Within r2SCAN+rVV10, ScCuSrTe3 [Cmcm] is found to have a total magnetic moment per atom of 0.00 μB per atom.
BiLuCl6 [P312] was studied in HSE06, where its total magnetic moment per atom equals 0.00 μB per atom.
VOs2 [I4/mmm] was studied in PBE, where its total magnetic moment per atom equals 0.00 μB per atom.
LaSrAsTe [P4/mmm] was studied in r2SCAN+rVV10, where its total magnetic moment per atom equals 0.00 μB per atom.
CeB2C2 [Pbam] was studied in PBE, where its total magnetic moment per atom equals 0.00 μB per atom.
YB12 [Fm-3m] was studied in r2SCAN, where its total magnetic moment per atom equals 0.00 μB per atom.
TiPdGe [P-62m] was studied in r2SCAN, where its total magnetic moment per atom equals 0.00 μB per atom.
NaRuIrO6 [P312] was studied in HSE06, where its total magnetic moment per atom equals 0.00 μB per atom.